Compound & Space group & Method & Result \\
\hline
Tl$_{4}$CdF$_{6}$ & No. 167 & r²SCAN & mean Bader basin volume (Tl) 28.4 Å³; mean Bader basin volume (Cd) 13.4 Å³; mean Bader basin volume (F) 14.7 Å³ \\
C$_{8}$H$_{7}$BrN$_{4}$ & No. 29 & r²SCAN+rVV10 & mean Bader basin volume (C) 10.0 Å³; mean Bader basin volume (H) 6.3 Å³; mean Bader basin volume (N) 12.9 Å³; mean Bader basin volume (Br) 37.9 Å³ \\
CsLi2Cl2F & Cmcm & r²SCAN+rVV10 & mean Bader basin volume (Cs) 38.4 Å³; mean Bader basin volume (Li) 3.3 Å³; mean Bader basin volume (Cl) 37.1 Å³; mean Bader basin volume (F) 20.2 Å³ \\
KNa2TlF6 & R3 & r²SCAN & mean Bader basin volume (K) 19.5 Å³; mean Bader basin volume (Na) 8.3 Å³; mean Bader basin volume (Tl) 15.8 Å³; mean Bader basin volume (F) 17.4 Å³ \\
C₁₀H₁₀BrNS & No. 2 & r²SCAN+rVV10 & mean Bader basin volume (C) 10.8 Å³; mean Bader basin volume (H) 5.8 Å³; mean Bader basin volume (N) 11.0 Å³; mean Bader basin volume (S) 25.0 Å³; mean Bader basin volume (Br) 41.7 Å³ \\
Na$_{3}$Mn$_{4}$F$_{12}$ & No. 204 & r²SCAN+U & mean Bader basin volume (Na) 8.6 Å³; mean Bader basin volume (Mn) 9.2 Å³; mean Bader basin volume (F) 15.1 Å³ \\
Ni$_{6}$Al$_{2}$B & No. 225 & r²SCAN & mean Bader basin volume (Ni) 12.8 Å³; mean Bader basin volume (Al) 6.1 Å³; mean Bader basin volume (B) 6.4 Å³ \\
PdAu$_{2}$Bi$_{6}$ & No. 14 & r²SCAN+rVV10 & mean Bader basin volume (Pd) 20.6 Å³; mean Bader basin volume (Au) 24.7 Å³; mean Bader basin volume (Bi) 28.1 Å³ \\